DFT results

- Au1 Cu2 S4 Si1 in I-42m: r²SCAN 3d orbital population per Cu atom (occupied states) 9.7, centroid of the occupied Cu 3d PDOS (E_F = 0) -2.02 eV, 5d orbital population per Au atom (occupied states) 9.6, centroid of the occupied Au 5d PDOS (E_F = 0) -3.58 eV, 3p orbital population per Si atom (occupied states) 2.2, 3p orbital population per S atom (occupied states) 4.7